Calculated properties

Within DFT-PBEsol, the (010) La3FeAu surface [#12] (5.7 Å thick) is found to have a density of states within about 0.2 eV of the Fermi energy of 0.957 states/eV per atom and a maximum local spin moment of 0.000 μB.

the (001) Ni5GeAs2 surface [#71] (5.6 Å thick) was studied in DFT (LDA), where its density of states within about 0.2 eV of the Fermi energy equals 0.944 states/eV per atom.

Within DFT-PBEsol, the (0001) PdCu3Ga3 surface [#176] (6.3 Å thick) is found to have a density of states within about 0.2 eV of the Fermi energy of 0.471 states/eV per atom.

Li3TbBi2 [#164] was studied in DFT-HSE06, where its density of states within about 0.2 eV of the Fermi energy equals 0.029 states/eV per atom, its spin polarization near EF equals 92.04 % and its maximum local spin moment equals 6.070 μB.